Computed values

- Hf4Ir2Pd2Sn2SbAs (space group R3m), (11-23) surface: r²SCAN (remark: may be polar) surface energy σ 1.87 J/m2
- Tl2InGaTe4 (space group I-42m), (110) surface: r2SCAN+rVV10 (remark: may be polar) surface energy σ 0.59 J/m2
- Li2HgSn2F12 (space group Cmm2), (010) surface: r2SCAN+rVV10 surface energy σ 0.36 J/m2
- Ba4Ce3HfO12 (space group R-3c), (10-11) surface: r²SCAN surface energy σ 0.87 J/m2
- Cs2BaAu4 (space group No. 71), (001) surface: r²SCAN surface energy σ 0.06 J/m2
- ZnAlSbSe (space group R3m), (11-20) surface: r2SCAN+rVV10 surface energy σ 0.56 J/m2
- SrAl2O4 (space group No. 62), (100) surface: r²SCAN surface energy σ 1.03 J/m2
- Lu2Mg2Si2Te (space group No. 166), (01-18) surface: r2SCAN+rVV10 surface energy σ 0.93 J/m2